compound & symmetry & case & functional & remark & result \\
\hline
TaCo6Ge6(10-11) slab & P6/mmm, #191 & 7.5 Å slab & r2SCAN & - & mean distance to the nearest neighbour 2.381 Å; distance between the film's outermost nuclei 6.298 Å; shortest distance between two atoms 2.256 Å \\
FeCo3(100) slab & I4/mmm, #139 & 8.7 Å slab & PBEsol & - & surface energy 2.92 J/m² \\
Si3CSn2 & Cm & - & PBEsol & - & bulk modulus 88 GPa \\
HgTl(110) slab & Pm-3m, #221 & 5.3 Å slab & r2SCAN & - & surface energy 0.32 J/m² \\
ordered AlP0.5As0.5 & P1, #1 & substitutional Sb on the As site (site 4 of 4), site fraction 1/8 & r2SCAN & - & substitution energy 1.24 eV \\
Ta3WSe8 & Cm, #8 & two-dimensional structure, 1-layer-thick film & r2SCAN+D3(BJ) & - & work function 5.45 eV \\
RhAgTe4 & P2/m, #10 & substitutional Cd on the Ag site, site fraction 1/4 & PET-OMAD-S (machine-learned potential) & - & substitution energy -0.31 eV \\
MgSc6SnN8 & P-42m, #111 & substitutional Si on the N site (next to 1 Mg and 3 Sc), site fraction 1/16 & r2SCAN+D3(BJ)-ATM & doubtful: it includes the strain energy of another functional's geometry & substitution energy 5.97 eV \\
PdAgSb4 & P4/mmm, #123 & - & r2SCAN & - & density of states within about 0.4 eV of the Fermi level 0.434 states/eV per atom \\
Rb2OsF6 & Fm-3m & neutral Os vacancy, 36-atom cell & PBEsol & - & density of states within about 0.4 eV of the Fermi level 0.664 states/eV per atom; spin polarisation near the Fermi level 64.92 %; net spin moment of the cell 8 μB; largest spin moment on one atom 1.565 μB \\
CuAsSe(100) slab & Pnma, #62 & 11.6 Å slab & r2SCAN & - & surface energy 0.38 J/m² \\
DyCoGa5 & P4/mmm, #123 & neutral missing Ga atom (12-fold site), supercell of 28 atoms & r2SCAN & doubtful: the cells may be in different spin or electronic states, so their differences needn't come from the stated change & density of states within about 0.4 eV of the Fermi level 0.613 states/eV per atom; spin polarisation near the Fermi level -40.43 %; net spin moment of the cell 19.38 μB; largest spin moment on one atom 4.817 μB \\